DFT results

1. CaIrGa6 in P4/mmm: PBEsol volume per atom 19 A^3/atom
2. orthorhombic Fe5CoPd4 in Pmmm: PBEsol volume per atom 13 A^3/atom
3. triclinic Al3Ga5N4P4 in P1: HSE06 volume per atom 15 A^3/atom
4. trigonal SrFe2O6 in P-31m: PBEsol+U volume per atom 12 A^3/atom
5. monoclinic NbPt2Pd6 in C2/m: PET-OMat-S (machine-learned potential) volume per atom 16 A^3/atom
6. Hf3ZrSe12 in Cm: rVV10 volume per atom 25 A^3/atom
7. CoTi2Si2 in P4/mbm: r2SCAN volume per atom 14 A^3/atom
8. HfZr4SSe9 in Cm: rev-vdW-DF2 volume per atom 25 A^3/atom
9. monoclinic NbMoWPt2Si6 in Cm: PBEsol volume per atom 14 A^3/atom
10. hexagonal CrRu5 in P-62m: PET-OMat-S (machine-learned potential) volume per atom 13 A^3/atom
11. Ti6C3N2 in C2/m: GFN1-xTB (tight binding) volume per atom 10 A^3/atom
12. monoclinic Cr3CoTe8 in C2/m: r2SCAN+rVV10 volume per atom 25 A^3/atom